Relaxed structures from a DFT study of C at the Σ5 (001) twist grain boundary in bcc W

They can include metastable forms and reference structures, such as a clean host or a free molecule. Learned potentials proposed many of the starting structures, and made any amorphous part.

A slab (1 C and 164 W atoms), relaxed in r2SCAN with the first 22 atoms held:
165
Lattice="10.0212 0 0 0 10.0212 0 0 0 38.53" pbc="T T F"
W 4.867 0.544 17.284
W 7.151 4.48 17.288
W 9.877 5.554 17.284
W 2.14 9.491 17.288
W 7.722 1.467 17.585
W 4.299 3.555 17.586
W 2.711 6.477 17.585
W 9.309 8.565 17.586
W 0.421 1.288 18.231
W 1.569 3.736 18.226
W 5.432 6.299 18.231
W 6.58 8.746 18.226
W 2.915 1.595 19.221
W 9.099 3.406 19.24
W 7.926 6.605 19.221
W 4.088 8.417 19.24
W 8.507 0.003 19.715
W 5.576 1.075 19.713
W 6.417 3.941 19.711
W 3.496 5.013 19.715
W 0.565 6.086 19.713
W 1.407 8.952 19.711
C 3.008 6.519 5.819
W 9.967 0.378 6.508
W 6.069 2.639 6.509
W 9.151 3.457 6.511
W 1.956 4.734 6.45
W 4.795 5.467 6.451
W 1.222 7.573 6.453
W 4.062 8.306 6.453
W 6.884 9.583 6.508
W 5.003 0.523 7.894
W 8.017 1.508 7.873
W 1.011 2.492 7.892
W 3.984 3.512 7.907
W 7.034 4.523 7.892
W 0.001 5.542 7.906
W 6.014 7.494 7.906
W 9.003 8.516 7.894
W 2.03 9.527 7.905
W 3.006 6.518 8.064
W 10.013 0.494 9.505
W 3.008 1.51 9.505
W 6.023 2.521 9.504
W 9.029 3.503 9.508
W 1.973 4.5 9.52
W 5.029 5.484 9.521
W 8.018 6.521 9.503
W 0.986 7.552 9.521
W 4.037 8.539 9.527
W 7.002 9.536 9.503
W 5.003 0.51 11.086
W 8.014 1.509 11.073
W 1.004 2.505 11.087
W 4.01 3.502 11.089
W 7.022 4.519 11.087
W 10.009 5.515 11.088
W 3.004 6.52 11.103
W 6.02 7.522 11.09
W 9.014 8.518 11.087
W 2.005 9.534 11.089
W 0.001 0.503 12.658
W 3.001 1.511 12.681
W 6.01 2.509 12.657
W 9.021 3.511 12.678
W 2 4.517 12.662
W 5.015 5.512 12.662
W 8.012 6.521 12.68
W 0.997 7.522 12.661
W 4.011 8.524 12.684
W 7.012 9.53 12.658
W 4.981 0.502 14.245
W 8.015 1.521 14.242
W 0.999 2.509 14.242
W 4.007 3.503 14.245
W 7.044 4.52 14.246
W 9.992 5.511 14.246
W 6.01 7.521 14.243
W 9.016 8.514 14.246
W 2.032 9.532 14.246
W 3.004 6.532 14.251
W 9.984 0.46 15.768
W 6.01 2.511 15.753
W 2.032 4.563 15.768
W 4.975 5.468 15.769
W 0.999 7.523 15.755
W 7.044 9.573 15.767
W 2.901 1.616 15.91
W 9.117 3.402 15.914
W 7.911 6.627 15.91
W 4.109 8.413 15.917
W 0.501 1.059 21.128
W 1.478 3.963 21.133
W 5.511 6.069 21.128
W 6.489 8.973 21.132
W 7.531 2.018 21.209
W 4.466 3.002 21.21
W 2.521 7.029 21.209
W 9.477 8.012 21.21
W 3.494 0.005 21.283
W 8.504 5.015 21.284
W 2.486 2.007 22.74
W 9.511 3.012 22.738
W 7.496 7.018 22.74
W 4.5 8.023 22.739
W 8.505 0.003 22.78
W 5.516 1.005 22.791
W 6.48 4.017 22.789
W 3.494 5.014 22.78
W 0.505 6.016 22.791
W 1.47 9.027 22.788
W 0.485 1.015 24.342
W 1.491 4.008 24.343
W 5.495 6.025 24.342
W 6.502 9.019 24.343
W 3.494 0.005 24.374
W 7.505 2.008 24.356
W 4.492 3.014 24.359
W 8.505 5.015 24.374
W 2.494 7.018 24.356
W 9.502 8.024 24.359
W 8.5 0.007 25.938
W 5.503 1.004 25.941
W 2.487 2.01 25.922
W 9.507 3.011 25.927
W 6.499 4.014 25.935
W 3.489 5.018 25.938
W 0.492 6.015 25.941
W 7.498 7.021 25.922
W 4.497 8.022 25.927
W 1.488 9.024 25.935
W 0.47 1.016 27.504
W 7.496 2.008 27.499
W 4.494 3.011 27.521
W 1.496 4.019 27.499
W 8.518 5.009 27.513
W 5.481 6.027 27.504
W 2.485 7.018 27.499
W 9.504 8.022 27.521
W 6.506 9.03 27.499
W 3.507 10.02 27.513
W 5.512 1.016 29.139
W 2.482 2.003 29.075
W 9.505 3.013 29.117
W 6.507 4.021 29.077
W 3.478 5.01 29.136
W 0.501 6.027 29.138
W 7.492 7.013 29.075
W 4.495 8.024 29.117
W 1.496 9.032 29.077
W 8.489 10.02 29.136
W 7.469 2.143 30.595
W 1.519 3.885 30.595
W 2.458 7.154 30.595
W 6.53 8.896 30.595
W 3.45 0.061 30.662
W 0.529 0.954 30.658
W 4.493 3.012 30.703
W 8.46 5.072 30.662
W 5.54 5.965 30.658
W 9.504 8.023 30.703
W 2.519 1.987 32.035
W 6.467 4.041 32.036
W 7.53 6.998 32.036
W 1.456 9.052 32.036

A slab (1 C and 163 W atoms), relaxed in r2SCAN with the first 22 atoms held:
164
Lattice="10.0212 0 0 0 10.0212 0 0 0 38.53" pbc="T T F"
W 4.867 0.544 17.284
W 7.151 4.48 17.288
W 9.877 5.554 17.284
W 2.14 9.491 17.288
W 7.722 1.467 17.585
W 4.299 3.555 17.586
W 2.711 6.477 17.585
W 9.309 8.565 17.586
W 0.421 1.288 18.231
W 1.569 3.736 18.226
W 5.432 6.299 18.231
W 6.58 8.746 18.226
W 2.915 1.595 19.221
W 9.099 3.406 19.24
W 7.926 6.605 19.221
W 4.088 8.417 19.24
W 8.507 0.003 19.715
W 5.576 1.075 19.713
W 6.417 3.941 19.711
W 3.496 5.013 19.715
W 0.565 6.086 19.713
W 1.407 8.952 19.711
W 9.975 0.458 6.526
W 6.154 2.668 6.489
W 9.012 3.399 6.519
W 2.02 4.637 6.512
W 4.861 5.36 6.486
W 1.051 7.567 6.525
W 4.157 8.401 6.503
W 6.869 9.646 6.501
W 5.001 0.514 7.912
W 8.014 1.498 7.927
W 1.002 2.498 7.889
W 3.993 3.494 7.934
W 7.032 4.534 7.931
W 0.003 5.529 7.89
W 3.009 6.529 7.931
W 6.024 7.512 7.913
W 9.011 8.525 7.886
W 2.014 9.524 7.884
W 0.002 0.488 9.512
W 2.996 1.507 9.501
W 6.016 2.524 9.515
W 9.034 3.507 9.515
W 1.985 4.521 9.508
W 5.01 5.5 9.515
W 8.029 6.523 9.501
W 1.001 7.536 9.512
W 4.024 8.526 9.522
W 6.997 9.524 9.516
W 5.001 0.505 11.089
W 8.014 1.51 11.088
W 1.007 2.507 11.087
W 4.006 3.504 11.093
W 7.019 4.522 11.094
W 10.011 5.518 11.087
W 3.003 6.52 11.088
W 6.017 7.521 11.09
W 9.018 8.518 11.084
W 2.007 9.529 11.084
W 0.002 0.503 12.659
W 3 1.51 12.679
W 6.009 2.51 12.659
W 9.021 3.512 12.68
W 2.001 4.519 12.658
W 5.013 5.513 12.659
W 8.013 6.523 12.679
W 0.998 7.521 12.658
W 4.011 8.523 12.682
W 7.01 9.529 12.661
W 4.98 0.501 14.245
W 8.015 1.521 14.246
W 0.998 2.509 14.241
W 4.005 3.503 14.246
W 7.044 4.52 14.247
W 9.992 5.513 14.245
W 3.004 6.532 14.246
W 6.01 7.52 14.241
W 9.017 8.514 14.244
W 2.032 9.531 14.245
W 9.985 0.459 15.768
W 6.009 2.512 15.753
W 2.032 4.562 15.767
W 4.974 5.469 15.768
W 0.999 7.522 15.754
W 7.043 9.574 15.767
W 2.9 1.616 15.909
W 9.118 3.403 15.913
W 7.911 6.628 15.911
W 4.107 8.413 15.915
W 0.499 1.058 21.128
W 1.477 3.962 21.132
W 5.511 6.068 21.128
W 6.489 8.972 21.133
W 7.531 2.017 21.21
W 4.467 3.001 21.209
W 2.52 7.028 21.21
W 9.476 8.012 21.211
W 3.493 0.003 21.283
W 8.503 5.014 21.283
W 2.485 2.007 22.736
W 9.51 3.011 22.739
W 7.496 7.018 22.741
W 4.501 8.022 22.739
W 8.503 0.002 22.78
W 5.516 1.004 22.791
W 6.48 4.016 22.789
W 3.494 5.013 22.779
W 0.505 6.015 22.79
W 1.469 9.027 22.789
W 0.482 1.014 24.34
W 1.49 4.008 24.34
W 5.496 6.025 24.344
W 6.502 9.017 24.345
W 3.494 0.001 24.373
W 7.504 2.006 24.357
W 4.494 3.013 24.356
W 8.504 5.014 24.376
W 2.493 7.017 24.356
W 9.501 8.023 24.361
W 8.497 0.004 25.942
W 5.506 1.001 25.944
W 2.487 2.01 25.907
W 9.503 3.011 25.929
W 6.499 4.015 25.938
W 3.488 5.019 25.937
W 0.49 6.016 25.942
W 7.498 7.02 25.928
W 4.498 8.017 25.932
W 1.487 9.019 25.937
W 0.458 1.007 27.495
W 7.497 2.006 27.506
W 4.503 3.013 27.511
W 1.486 4.028 27.489
W 8.516 5.009 27.52
W 5.481 6.023 27.512
W 2.488 7.013 27.508
W 9.502 8.022 27.531
W 6.505 9.028 27.507
W 3.515 10.003 27.506
W 2.484 1.997 28.965
W 9.513 3.012 29.129
W 6.504 4.012 29.083
W 3.476 4.993 29.143
W 0.501 6.022 29.142
W 7.485 7.015 29.079
W 4.492 8.028 29.13
W 1.498 9.042 29.082
W 5.502 1.024 29.156
W 8.498 10.019 29.153
W 7.462 2.126 30.602
W 1.537 3.817 30.576
W 2.447 7.164 30.606
W 6.521 8.901 30.604
W 3.398 0.107 30.67
W 0.609 0.962 30.662
W 4.442 2.96 30.687
W 8.455 5.064 30.668
W 5.534 5.949 30.662
W 9.521 8.028 30.717
C 2.526 2.051 31.188
W 6.471 4.023 32.021
W 7.522 6.995 32.031
W 1.454 9.007 32.051

A slab (1 C and 164 W atoms), relaxed in r2SCAN with the first 22 atoms held:
165
Lattice="10.0212 0 0 0 10.0212 0 0 0 38.53" pbc="T T F"
W 4.867 0.544 17.284
W 7.151 4.48 17.288
W 9.877 5.554 17.284
W 2.14 9.491 17.288
W 7.722 1.467 17.585
W 4.299 3.555 17.586
W 2.711 6.477 17.585
W 9.309 8.565 17.586
W 0.421 1.288 18.231
W 1.569 3.736 18.226
W 5.432 6.299 18.231
W 6.58 8.746 18.226
W 2.915 1.595 19.221
W 9.099 3.406 19.24
W 7.926 6.605 19.221
W 4.088 8.417 19.24
W 8.507 0.003 19.715
W 5.576 1.075 19.713
W 6.417 3.941 19.711
W 3.496 5.013 19.715
W 0.565 6.086 19.713
W 1.407 8.952 19.711
W 9.975 0.458 6.526
W 6.154 2.668 6.489
W 9.012 3.399 6.519
W 2.02 4.637 6.513
W 4.861 5.36 6.486
W 1.051 7.567 6.525
W 4.157 8.401 6.503
W 6.869 9.646 6.502
W 5.001 0.514 7.912
W 8.014 1.498 7.928
W 1.002 2.497 7.889
W 3.993 3.494 7.934
W 7.032 4.533 7.931
W 0.003 5.528 7.89
W 3.009 6.529 7.931
W 6.024 7.512 7.913
W 9.011 8.525 7.886
W 2.014 9.523 7.884
W 0.002 0.488 9.512
W 2.996 1.506 9.502
W 6.016 2.524 9.515
W 9.034 3.507 9.515
W 1.985 4.521 9.508
W 5.01 5.5 9.515
W 8.029 6.522 9.501
W 1.001 7.536 9.512
W 4.024 8.525 9.522
W 6.997 9.524 9.516
W 5.001 0.505 11.089
W 8.014 1.51 11.088
W 1.007 2.507 11.087
W 4.006 3.504 11.094
W 7.019 4.522 11.094
W 10.011 5.518 11.087
W 3.003 6.52 11.088
W 6.017 7.521 11.091
W 9.018 8.518 11.085
W 2.007 9.529 11.084
W 0.002 0.502 12.659
W 3 1.51 12.679
W 6.009 2.51 12.659
W 9.021 3.512 12.68
W 2.001 4.519 12.659
W 5.013 5.513 12.66
W 8.013 6.522 12.679
W 0.998 7.52 12.659
W 4.011 8.523 12.682
W 7.01 9.529 12.661
W 4.981 0.501 14.245
W 8.015 1.521 14.246
W 0.998 2.509 14.241
W 4.005 3.503 14.246
W 7.044 4.52 14.247
W 9.992 5.512 14.245
W 3.004 6.531 14.246
W 6.01 7.52 14.241
W 9.017 8.514 14.244
W 2.032 9.531 14.245
W 9.985 0.459 15.768
W 6.009 2.511 15.754
W 2.033 4.562 15.767
W 4.974 5.469 15.768
W 0.999 7.522 15.754
W 7.043 9.573 15.767
W 2.9 1.616 15.91
W 9.118 3.403 15.913
W 7.911 6.627 15.911
W 4.107 8.413 15.914
W 0.499 1.058 21.129
W 1.477 3.962 21.132
W 5.514 6.068 21.126
W 6.49 8.973 21.13
W 7.533 2.019 21.209
W 4.467 3.002 21.211
W 2.521 7.028 21.208
W 9.478 8.011 21.21
W 3.493 0.005 21.281
W 8.505 5.015 21.284
W 2.485 2.008 22.737
W 9.511 3.012 22.742
W 7.497 7.017 22.744
W 4.501 8.023 22.731
W 8.506 0.003 22.777
W 5.516 1.005 22.791
W 6.482 4.015 22.787
W 3.495 5.014 22.78
W 0.505 6.015 22.789
W 1.47 9.027 22.792
W 0.484 1.015 24.346
W 1.49 4.008 24.344
W 5.497 6.022 24.339
W 6.504 9.017 24.343
W 3.493 0.007 24.371
W 7.506 2.007 24.357
W 4.492 3.014 24.358
W 8.506 5.015 24.378
W 2.493 7.019 24.356
W 9.503 8.024 24.36
W 8.506 0.007 25.938
W 5.506 1.007 25.939
W 2.486 2.013 25.92
W 9.507 3.011 25.938
W 6.5 4.01 25.933
W 3.487 5.016 25.936
W 0.487 6.014 25.942
W 7.503 7.02 25.928
W 4.497 8.023 25.893
W 1.485 9.025 25.94
W 3.501 0.018 27.509
W 0.469 1.015 27.519
W 7.501 2.016 27.506
W 4.494 3.011 27.521
W 1.491 4.012 27.506
W 8.52 5.011 27.528
W 5.489 6.006 27.5
W 2.467 7.006 27.499
W 9.505 8.022 27.531
W 6.525 9.042 27.498
W 4.496 8.024 28.924
W 8.487 0.004 29.138
W 5.507 1.01 29.138
W 2.487 2.008 29.077
W 9.507 3.013 29.144
W 6.502 4.016 29.079
W 3.485 5.016 29.136
W 0.504 6.022 29.14
W 7.473 7.015 29.096
W 1.517 9.03 29.097
W 7.458 2.139 30.609
W 1.532 3.887 30.61
W 0.545 0.947 30.673
W 4.494 3.013 30.699
W 8.444 5.078 30.676
W 5.471 6.045 30.703
W 2.579 7.17 30.66
W 9.504 8.023 30.703
W 6.411 8.876 30.662
W 3.521 10.001 30.704
C 4.495 8.024 31.132
W 2.539 1.954 32.038
W 6.448 4.072 32.039
W 7.605 6.995 32.059
W 1.384 9.053 32.057
